Within rev-vdW-DF2//r2SCAN+rVV10, the reaction O-H* + B(OiPr)3 → O-B(OiPr)2* + iPrOH (first ligand exchange) on (0001) surface of α-Al2O3, hydroxylated with 15.3 bridging OH per nm² (1.37 nm² surface cell) (remark: not checked against measurements) is found to have an adsorption energy before reaction (negative if bound) of -0.85 eV, a reaction energy (from the separated reactants to the separated products) of -0.09 eV, a reaction energy (from the separated reactants to the separated products, at the best site found) of -0.25 eV, a reaction energy (from the separated reactants to the adsorbed products, before desorption) of -0.78 eV and a desorption energy of the gaseous product of 0.69 eV.

Within r2SCAN+rVV10, the etch step (*O)3SiF + HF(g) → (*O)2SiF2 + *OH (HF breaking the Si-O back bond, with a neighbouring group of the surface as the proton's relay) on a-SiO2 (1.4 free OH nm⁻²) (central Si with r(Si–F) = 1.58 Å and r(Si–O) = 1.63, 1.63, 1.65 Å before reaction, scissile bond 1.63 Å, A_cell = 1.45 nm²) (remark: not checked against measurements; one patch of a glass that a learned potential made; one site of one small amorphous model; the surface is metastable, as it has a lower form) is found to have an adsorption energy before reaction (negative if bound) of -0.63 eV and a reaction energy (from the separated reactants to the product, at the best site found) of -2.17 eV.

The reaction Al(CH3)3(g) → Al(CH3)2* + CH3* (dissociative adsorption) at the two atoms of one dimer (bare Si and bare Si) on otherwise H-saturated 3C-SiC(001)-2×1 slab (surface cell area 1.52 nm²) was studied in HSE06-D3(BJ)//r2SCAN+rVV10 (remark: not checked against measurements), where its adsorption energy before reaction (negative if bound) equals -1.43 eV and its reaction energy (from the separated reactants to the product) equals -3.72 eV.

Within ωB97M-V//r2SCAN+rVV10, the reaction H2O(g) + H* → OH* + H2(g) (exchange with a surface group; the molecule's H atom bonds to the surface group's H atom, and the rest of the molecule stays on the surface) at a surface In atom on InN(0001) surface with hydrogen adatoms (H adatoms at 0.75 per surface atom, 1.30 nm² cell) (remark: not checked against measurements) is found to have an adsorption energy before reaction (negative if bound) of -1.18 eV, a reaction energy (from the separated reactants to the separated products) of -0.54 eV, a reaction energy (from the separated reactants to the adsorbed products, before desorption) of -0.65 eV and a desorption energy of the gaseous product of 0.11 eV.

The reaction PH2C(CH3)3(g) → PH2* + C(CH3)3* (dissociative adsorption) at the two atoms of one dimer (bare Si and bare Si) on otherwise hydrogen-covered silicon (001)-(2×1) surface (surface cell area 2.36 nm²) was studied in RPBE//r2SCAN+rVV10 (remark: not checked against measurements), where its adsorption energy before reaction (negative if bound) equals -0.59 eV and its reaction energy (from the separated reactants to the product) equals -1.52 eV.

Within ωB97M-V//r2SCAN+rVV10, the reaction O-ZnMe* + H2O → O-Zn(OH)* + CH4 (co-reactant's ligand exchange; following O-H* + ZnMe2 → O-ZnMe* + CH4; the grafted Zn is bonded to one O and one OH of the surface) on hydroxylated bixbyite In2O3(111), with 3.4 bridging OH per nm² (1.78 nm² cell) (remark: not checked against measurements) is found to have an adsorption energy before reaction (negative if bound) of -1.04 eV, a reaction energy (from the separated reactants to the separated products) of -0.40 eV, a reaction energy (from the separated reactants to the separated products, at the best site found) of -0.62 eV, a reaction energy (from the separated reactants to the adsorbed products, before desorption) of -0.71 eV and a desorption energy of the gaseous product of 0.30 eV.

Within RPBE//r2SCAN+rVV10, the reaction N2H4 → NHNH2* + H* (dissociative adsorption) on bare monoclinic WO3(001) (1.08 nm² cell) (remark: not checked against measurements) is found to have an adsorption energy before reaction (negative if bound) of -0.60 eV.

The reaction SiH2Cl2 → SiH2Cl* + Cl* (dissociative adsorption) on bare a-InGaZnO4 (1.16 nm² surface cell) was studied in RPBE//r2SCAN+rVV10 (remark: not checked against measurements; one patch of a glass that a learned potential made), where its adsorption energy before reaction (negative if bound) equals -0.30 eV.

Within rev-vdW-DF2//r2SCAN+rVV10, the reaction WF6 → WF5* + F* (dissociative adsorption) on clean InP(110) (surface cell area 1.47 nm²) (remark: not checked against measurements) is found to have an adsorption energy before reaction (negative if bound) of -0.57 eV and a reaction energy (from the separated reactants to the product) of -0.29 eV.

Within HSE06-D3(BJ)//r2SCAN+rVV10 with a ωB97M-V cluster correction, the etch step (*Ge)Ge(OH)3 + HF(g) → *GeH + GeF(OH)3(g) (HF breaking the last Ge-Ge back bond; once the site has reacted with 2 H2O) on H/Ge(111) at a coverage of one H on every top-layer Ge atom (1.25 nm² supercell) (remark: not checked against measurements) is found to have an adsorption energy before reaction (negative if bound) of -0.50 eV.

Within rev-vdW-DF2//r2SCAN+rVV10, the ligand transfer F* + HCl → Cl* + HF, which hands Cl to a top Al atom (originally bonded to 5 F) on α-AlF3(01-12), five-coordinated site (surface unit cell of 1.92 nm²) (remark: not checked against measurements) is found to have an adsorption energy before reaction (negative if bound) of -0.94 eV.

The etch step (*Ge)(*Si)(*SiH)Ge(OH) + H2O(g) → (*Ge)(*Si)Ge(OH)2 + *SiH2 (H2O breaking the Ge-Si dimer bond) on hydrogen-passivated Si0.5Ge0.5(100)-2×1 surface with a single H bonded to every dimer atom (initial d(Ge–O) = 1.81 Å, d(Ge–Si) = 2.40 and 2.48 Å, d(Ge–Ge) = 2.45 Å at the reacting Ge, cleaved bond 2.48 Å, cell area 1.22 nm²) was studied in HSE06-D3(BJ)//r2SCAN+rVV10 with a ωB97M-V cluster correction (remark: not checked against measurements; one random arrangement of the alloy), where its adsorption energy before reaction (negative if bound) equals -0.46 eV and its reaction energy (from the separated reactants to the product) equals -0.41 eV.